Calculated properties

According to DD-PBE0 on HSE06 geometries, Al on Si's site next to a vacancy of O in alpha-quartz SiO2 (P3221) (charge 0, spin 1/2, about C1 symmetry, nucleus: Si with 3 O at 1.60 to 1.61 Å, with the most spin) (remark: this charge is never the stable one) has a net spin on the atom (in its Voronoi cell) of 0.570 electrons.
At the DD-PBE0 on HSE06 geometries level, Cr on Hf's site in monoclinic HfO2 (P21/c) (charge +2, spin 1, about C1 symmetry, nucleus: Hf with 7 O at 2.03 to 2.24 Å, 3.08 Å from the atom with the most spin) (remark: a lower, rearranged state exists) shows a net spin on the atom (in its Voronoi cell) of 0.006 electrons.
At the r2SCAN on HSE06 geometries level, Sn on Si's site next to Zn on Si's site in diamond cubic Si (Fd-3m) (charge -1, spin 1/2, about C3v symmetry, nucleus: Sn with 3 Si at 2.53 to 2.54 Å and 1 Zn at 2.66 Å, part of the defect and with the most spin) shows a net spin on the atom (in its Voronoi cell) of 0.283 electrons.
At the DD-PBE0 on HSE06 geometries level, B substituting for Si next to O substituting for N in β-silicon nitride (P63/m) (charge -1, spin 1/2, on the N site with 3 Si at a mean 1.74 Å, about C1 symmetry, nucleus: Si with 4 N at 1.72 to 1.76 Å, 3.1 Å from the atom with the most spin) (remark: this charge is never the stable one) shows a net spin on the atom (in its Voronoi cell) of 0.025 electrons.
According to r2SCAN on HSE06 geometries, As substituting for Si next to O substituting for C in 4H-silicon carbide (4H polytype, charge +2, spin 1/2, on the hexagonal site of C and the quasi-cubic site of Si, about Cs symmetry, nucleus: C with 3 Si at 1.89 to 1.90 Å and 1 As at 1.90 Å, 1.9 Å from the atom with the most spin) has a net spin on the atom (in its Voronoi cell) of 0.078 electrons.
According to PBEsol on HSE06 geometries, an O monovacancy in monoclinic zirconia (charge +1, spin 1/2, on the O site with 3 Zr at a mean 2.09 Å, about C1 symmetry, nucleus: Zr with 6 O at 2.04 to 2.26 Å, 3.47 Å from the atom with the most spin) has a net spin on the atom (in its Voronoi cell) of 0.198 electrons.
At the r2SCAN on HSE06 geometries level, substitutional O in diamond (carbon) (charge -1, spin 1/2, about Cs symmetry, nucleus: C with 4 C at 1.47 to 1.55 Å, 1.47 Å from the atom with the most spin, mean of 2 alike) shows a net spin on the atom (in its Voronoi cell) of -0.008 electrons.
According to r2SCAN on HSE06 geometries, Cu substituting for Al in alpha-alumina (R-3c) (charge -1, spin 1/2, about C1 symmetry, nucleus: Cu with 6 O at 1.92 to 2.16 Å, part of the defect and with the most spin) has a net spin on the atom (in its Voronoi cell) of 0.712 electrons.
At the DD-PBE0 on HSE06 geometries level, Ti substituting for Si in disilicon dinitride oxide (Si2N2O) (Cmc21) (charge -2, spin 1, about C1 symmetry, nucleus: Si with 3 N at 1.64 to 1.75 Å and 1 O at 1.65 Å, 3.13 Å from the atom with the most spin) (remark: this charge is never the stable one; the ground state is unsure) shows a net spin on the atom (in its Voronoi cell) of 0.015 electrons.
At the DD-PBE0 on HSE06 geometries level, Al substituting for La in hexagonal lanthanum oxide (P-3m1) (charge +1, spin 1/2, about Cs symmetry, nucleus: La with 7 O at 2.32 to 2.67 Å, 2.67 Å from the atom with the most spin) shows a net spin on the atom (in its Voronoi cell) of 0.013 electrons.
According to r2SCAN on HSE06 geometries, P substituting for Ge next to a Si monovacancy in zincblende Si0.5Ge0.5 (F-43m) (an ordered alloy, charge -2, spin 1/2, about Cs symmetry, nucleus: Si with 4 Ge at 2.40 to 2.41 Å, 6.22 Å from the atom with the most spin, mean of 2 alike) has a net spin on the atom (in its Voronoi cell) of 0.009 electrons.
According to DD-PBE0 on HSE06 geometries, Hf substituting for In next to a Zn monovacancy in IGZO (InGaZnO4) (P2/m) (Ga and Zn ordered in rows, charge 0, spin 1/2, on the In site with 6 O at a mean 2.19 Å, about C1 symmetry, nucleus: Ga with 4 O at 1.84 to 1.88 Å, 2.42 Å from the atom with the most spin) (remark: this charge is never the stable one) has a net spin on the atom (in its Voronoi cell) of -0.005 electrons.